La3ZnIn2 (P4/mmm) (+0.75% biaxial strain in the (001) plane) was studied in HSE, where its average volume per atom equals 30 A^3/atom.